formula  space group  functional  largest atomic spin magnetic moment [Bohr magnetons]
BaFe2Ga2O7  C2/c  r2SCAN  3.950
Cs2RbMnO3  P2_12_12_1  PBE+U  3.710